## VCu3 (space group P63/mmc)
r2SCAN results
remark: not the ground state
electronic density of states near the Fermi level (within about 0.2 eV): 0.868 states/eV per atom
spin polarization near the Fermi level: 45.16 %
Hill shear modulus: 49.66 GPa
VRH Young's modulus: 132.8 GPa
elastic stiffness c11: 212.3 GPa
elastic stiffness c12: 133.7 GPa

## Ni6In2SnSb (space group P-6m2)
r2SCAN-L results
electronic density of states near the Fermi level (within about 0.2 eV): 0.592 states/eV per atom

## tetragonal Ca6Mg2CN (space group P4/mmm), at 0.5 GPa
PBEsol results
electronic density of states near the Fermi level (within about 0.2 eV): 0.898 states/eV per atom

## cubic Ir7Sn intermetallic (space group Fm-3m), ε_[110] = +1.6%, uniaxial
HSE06 results
electronic density of states near the Fermi level (within about 0.2 eV): 0.514 states/eV per atom